At the PET-MAD-S 1.6 (machine-learned potential) level, CdHgBe2Te4 (P3m1) shows a formation energy of -0.34 eV atom⁻¹.
At the r2SCAN+D4 level, tetragonal LiSr₂AgO₄ (lithium strontium silver oxide) (P4/mmm, #123) shows a formation energy of -2.04 eV atom⁻¹.
According to DFT-r2SCAN, tetragonal intermetallic CaSc₂Cu₃ (P4/mmm, #123) has a formation energy of -0.19 eV atom⁻¹.
According to HSE06+D3(BJ), monoclinic Hf₃S₅Se (Cm, #8) has a formation energy of -1.82 eV atom⁻¹.
At the r2SCAN+D3(BJ) level, monoclinic AlGa₂B₂N₅ (Cm, #8) shows a formation energy of -0.89 eV atom⁻¹.
At the DFT (LDA) level, tetragonal LaRhAl₄Si₂ (lanthanum rhodium aluminum silicide) (P4/mmm, #123) shows a formation energy of -0.67 eV atom⁻¹.
At the AM05 level, cubic intermetallic ZrMn₄Cu (F4̄3m, #216) (remark: doubtful: it includes the strain energy of another functional's geometry) shows a formation energy of 0.01 eV atom⁻¹.
At the SCAN+rVV10 level, tetragonal VSiW (I4mm, #107) shows a formation energy of -0.21 eV atom⁻¹.
At the PET-OMAD-S (machine-learned potential) level, monoclinic Pb₅C₄Ge (Cm, #8) shows a formation energy of 1.30 eV atom⁻¹.
At the optB88-vdW level, cubic intermetallic ScPtZn₂ (Fm3̄m, #225) (remark: doubtful: it includes the strain energy of another functional's geometry) shows a formation energy of -0.69 eV atom⁻¹.
According to r2SCAN-L, tetragonal ordered Ga₂Si₀.₅Ge₀.₅Te (I4̄, #82) has a formation energy of -0.21 eV atom⁻¹.
At the DFT (LDA) level, Zn2SnSiP4 (I-4) (remark: doubtful: it includes the strain energy of another functional's geometry) shows a formation energy of -0.24 eV atom⁻¹.
Experimentally, Al2S3 (P61) has a formation enthalpy of -172.9 kcal/mol (298 K, combustion microbomb calorimetry). At the WC level, monoclinic Al₂S₃ (aluminum sulfide) (Cc, #9) shows a formation energy of -1.08 eV atom⁻¹.
At the r2SCAN+SOC level, orthorhombic Zr₃NbC₄ (zirconium niobium carbide) (Cmmm, #65) shows a formation energy of -0.99 eV atom⁻¹.
According to DFT (LDA), Ti3C (Immm) has a formation energy of -0.45 eV atom⁻¹.
According to DFT-r2SCAN, hexagonal CaRhP (calcium rhodium phosphide) (P6₃/mmc, #194) has a formation energy of -1.08 eV atom⁻¹.
According to DFT-r2SCAN, tetragonal intermetallic CaNiSn₃ (I4mm, #107) has a formation energy of -0.36 eV atom⁻¹.
According to DFT-r2SCAN, Ag2PbBr4 (C2/m) (remark: doubtful: it relaxed to a cell whose proportions differ from the given one's by over 8%) has a formation energy of -0.80 eV atom⁻¹.
According to SevenNet-l3i5 (machine-learned potential), Zr3N2O3 (Cmcm) has a formation energy of -2.56 eV atom⁻¹.
According to DFT-PBEsol, CuAuMg6Zn4 (Imm2) has a formation energy of -0.14 eV atom⁻¹.
According to DFT-PBEsol, cubic ordered PdIn₀.₂₅Ga₀.₇₅Sn (P4̄3m, #215) has a formation energy of -0.43 eV atom⁻¹.
At the SevenNet-0 (machine-learned potential) level, monoclinic LiCsO₂Cl (Cm, #8) shows a formation energy of -1.26 eV atom⁻¹.
According to SevenNet-0 (machine-learned potential), tetragonal MgGa₂Se₄ (magnesium gallium selenide) (I4̄, #82) has a formation energy of -0.80 eV atom⁻¹.
According to rMS-RPBEl, tetragonal intermetallic CaLaNi (I4mm, #107) has a formation energy of -0.06 eV atom⁻¹.
At the r2SCAN+SOC level, tetragonal intermetallic TaVAl₂ (P4/mmm, #123) shows a formation energy of -0.25 eV atom⁻¹.
At the r2SCAN-L level, SrRuRhP2 (I-4m2) shows a formation energy of -0.99 eV atom⁻¹.
According to rVV10, trigonal WTaCSe₂ (P3m1, #156) has a formation energy of -0.43 eV atom⁻¹.
According to DFT-r2SCAN, orthorhombic VK₃S₂Se₂ (Cmm2, #35) has a formation energy of -1.23 eV atom⁻¹.
According to DFT-r2SCAN, tetragonal CaRuIrAs₂ (calcium ruthenium iridium arsenide) (I4̄m2, #119) has a formation energy of -0.71 eV atom⁻¹.
At the PET-OMat-S (machine-learned potential) level, tetragonal intermetallic NiCo₂Cd₃ (P4/mmm, #123) shows a formation energy of 0.30 eV atom⁻¹.
At the DFT-HSE06 level, trigonal SrSn₂Te₃ (strontium tin telluride) (P3̄m1, #164) shows a formation energy of -0.79 eV atom⁻¹.
At the SevenNet-l3i5 (machine-learned potential) level, tetragonal intermetallic Ta₂Ru (P4/mmm, #123) shows a formation energy of -0.26 eV atom⁻¹.